Calculated properties

formula, space group, system, functional, result
trigonal Li7Sc3Zr3S13, "P3m1, trigonal", -, DFT (r2SCAN), calculated density 3.07 g/cm3; E_hull (compound itself excluded from the hull) 51 meV per atom; crystal binding energy relative to isolated atoms 4.85 eV atom⁻¹; density of states at the Fermi energy 0.20 per eV per atom
orthorhombic YOsIrB2, "F222, orthorhombic", no spin, DFT (r2SCAN), shear modulus 57 GPa; Young's modulus E 157 GPa
MnNb3O6, Immm, -, DFT (r2SCAN), calculated density 6.05 g/cm3; crystal binding energy relative to isolated atoms 6.48 eV atom⁻¹; density of states at the Fermi energy 0.21 per eV per atom
orthorhombic Lu2HgF8, "Cmcm, orthorhombic", -, hybrid DFT (HSE06), average volume per atom 16.8 Å³ per atom
hexagonal Y2(BO3)Cl3, "P-62m, hexagonal", -, r²SCANh, calculated E_gap 4.97 eV
hexagonal Ta5Ge3B, "P63/mcm, hexagonal", -, DFT (PBE), average volume per atom 15.4 Å³ per atom
cubic KAg3TiS4, "P-43m, cubic", -, r²SCAN+rVV10, average volume per atom 25.5 Å³ per atom
monoclinic Mg2BN2H, "C2/m, monoclinic", -, hybrid DFT (HSE06), calculated minimum vertical gap between the valence and conduction bands 4.35 eV
PbHfO3, Cmcm, -, r²SCAN+rVV10, formation energy per atom -2.73 eV atom⁻¹
tetragonal EuTaO4, "I41/a, tetragonal", "U: 5, valence: 3", "r²SCAN+U, with Eu³⁺ and U = 5 eV", position of the highest occupied 4f level (r2SCAN+U) -3.4 eV; bottom of the unoccupied 4f states (r2SCAN+U) 2.3 eV
orthorhombic RbAcTi2O6, "C2221, orthorhombic", -, DFT (r2SCAN), calculated minimum vertical gap between the valence and conduction bands 2.68 eV
orthorhombic ScCoSb, "Pnma, orthorhombic", -, DFT (r2SCAN), calculated E_gap 0.00 eV
monoclinic KC9, "C2/m, monoclinic", -, r²SCAN+rVV10, formation energy per atom -0.03 eV atom⁻¹
tetragonal YFe8Co4, "I4/mmm, tetragonal", -, DFT (r2SCAN), calculated density 7.63 g/cm3; E_hull (compound itself excluded from the hull) 57 meV per atom; crystal binding energy relative to isolated atoms 4.74 eV atom⁻¹; density of states at the Fermi energy 0.59 per eV per atom
monoclinic PdPtBe2, "P21, monoclinic", -, DFT (r2SCAN), formation energy per atom -0.57 eV atom⁻¹
rhombohedral CdNi3O6, "R3, rhombohedral", -, r²SCAN+U, average volume per atom 9.9 Å³ per atom